Calculated properties

At the PBEsol+U level, CuCrO2 (copper(I) chromite) in C2/m, monoclinic (+1% (001) biaxial strain) (remark: doubtful) shows a hole effective mass (harmonic mean over directions) of 1.881 m_e. At the PBE level, HfZrPb2O6 in Pmm2, orthorhombic (ε = +1.6% along [001], all other strain components zero) (remark: doubtful) shows a hole effective mass (harmonic mean over directions) of 0.622 m_e. According to SCAN, PbFCl in P63/mmc, hexagonal ([0001] axis strained uniaxially by +1%) has a hole effective mass (harmonic mean over directions) of 0.890 m_e, an E(ε) − E(0) of 0.044 meV/atom and a tension-positive uniaxial stress of 0.355 GPa. According to rev-vdW-DF2, ordered W0.25Mo0.75Te2 in Imm2, orthorhombic (pressurized to 1.5 GPa) has a hole effective mass (harmonic mean over directions) of 1.470 m_e. At the SCAN level, PbMg4SiO8 in F-43m, cubic (remark: doubtful) shows a hole effective mass (harmonic mean over directions) of 1.998 m_e. At the PBE level, Nb2KRbO6 in P4/mmm, tetragonal ([001] axis strained uniaxially by -0.8%) (remark: doubtful) shows a hole effective mass (harmonic mean over directions) of 1.512 m_e. At the TPSS level, BiSb3Se4Te2 in Pm, monoclinic shows a hole effective mass (harmonic mean over directions) of 0.123 m_e. At the rev-vdW-DF2 level, ZrS2 (zirconium disulphide) in Pca21, orthorhombic ([100] axis strained uniaxially by +0.75%) shows a hole effective mass (harmonic mean over directions) of 0.360 m_e. According to PBE+D3, Na3OBr in Pm-3m has a hole effective mass (harmonic mean over directions) of 1.431 m_e. According to PBEsol, Al2Ga4P5Sb in Cm, monoclinic (+0.8% (010) biaxial strain) has a hole effective mass (harmonic mean over directions) of 0.195 m_e, an E(ε) − E(0) of 1.302 meV/atom and an avg. in-plane stress (+ = tension) of 1.307 GPa. According to AM05, YAlO3 (yttrium monoaluminate) in R32, rhombohedral (remark: doubtful) has a hole effective mass (harmonic mean over directions) of 1.971 m_e. At the PBEsol level, Ta2LiKO6 in R3, rhombohedral (pressurized to 6 GPa) shows a hole effective mass (harmonic mean over directions) of 2.236 m_e.